Calculated properties

Q: What does r2SCAN give for Mg₁₅Hf₁₅VRuB₆₄ (#191) (remark: the magnetic order is undecided)?
A: The largest atomic moment is 0.96 μB, the magnetisation is 0.01 T and the size of the spin polarisation at Fermi level is 1 %.

Q: What does HSE06 give for H-type La2Si2O7 (P-1) (remark: without LO-TO splitting)?
A: The highest zone-center phonon frequency is 1017 cm⁻¹.

Q: What does r2SCAN+D4 give for the (011̄3) facet of ScI₂ (scandium diiodide) (#164)?
A: The work function is 3.73 eV.

Task: estimate the r2SCAN result for Fe3Zn (P42/mcm).
Answer: mean surface energy of the equilibrium shape 1.96 J/m², flatness of the equilibrium shape 1, elongation of the equilibrium shape 1.11, sphericity of the equilibrium shape 0.95 and formation energy of a 5 nm particle 0.197 eV per atom